Computed values

crystal & symmetry & case & theory & remark & total magnetic moment per atom [μB per atom] \\
\hline
Mo₃Co₄Sn₂ & No. 164 & sheared by +3.38% between the [1-100] and [0001] axes & WC & - & 0.65 \\
Zn₅CuSiO₈ & No. 71 & - & r²SCAN & doubtful: two programs disagree under PBEsol & 0.07 \\
Fe₄Co₃Ni & No. 139 & in the Fe₄Ir₃Ni lattice & r²SCAN & - & 2.19 \\
PdCo₆Au₂In₃ & No. 156 & - & r²SCAN & - & 0.92 \\
FeMnPtPd₂Ni₃ & No. 6 & under 3 GPa & PBEsol & - & 1.16 \\
MnPd5Bi & P4/mmm & spins up-up-down & LDA (VWN) & - & 0.20 \\
Mg₂Cr₂O₇ & No. 12 & magnetic configuration: parallel & BLYP+U & - & 0.18 \\
La3FeAl2O9 & Cmmm & +1.6% uniaxial strain along [010], other dimensions held & PBEsol & - & 0.08 \\